Simulation summary

Calculations on one impact of a neutral 25 eV O atom on clean β-Si3N4 (0001) surface after reconstruction (at normal incidence, aim 0.1 Å from the highest Si, passing 0.10 Å from Si 0.6 Å beneath the top and 1.66 Å from N at the top, slab at T = 0 K, depths relative to the highest host atom (positive below, negative above)) with r2SCAN molecular dynamics (remark: one trajectory, not a mean) yield a substrate kinetic energy E_k at 28.7 fs of 10.94 eV, a substrate kinetic energy E_k at 39.3 fs of 5.68 eV, a substrate kinetic energy E_k at 49.4 fs of 5.00 eV, a substrate kinetic energy E_k at 90 fs of 4.47 eV and a substrate kinetic energy E_k at 214.1 fs of 5.34 eV.